Calculations on trigonal Hg2Zn2S3Se (P3m1) with DFT (PBE) yield an energy of formation of -0.4 eV per atom.
With DFT (PBE), we obtain for BaSr2Sn3O9 (P-3m1) an energy of formation of -2.2 eV per atom.
With SevenNet-0 (machine-learned potential), we obtain for trigonal Pb2SnNb3O9 (P-3m1) an energy of formation of -1.9 eV per atom.
Calculations on ErNiSi4 (Pbam) with DFT (PBE) yield an energy of formation of -0.2 eV per atom.
With DFT (PBEsol), we obtain for rhombohedral SrGeO3 (R32) (remark: doubtful: it includes the strain energy of another functional's geometry) an energy of formation of -2.1 eV per atom.
With PET-OMAD-S+D3(BJ) (machine-learned potential), we obtain for hexagonal InGaSSe (P-6m2) an energy of formation of -0.5 eV per atom.
Calculations on trigonal ordered Mo0.5W0.5N (P3m1) with DFT (PBEsol) yield an energy of formation of -0.4 eV per atom.
Calculations on hexagonal Cr3TlTe3 (P6_3/m) with SevenNet-l3i5 (machine-learned potential) yield an energy of formation of -0.1 eV per atom.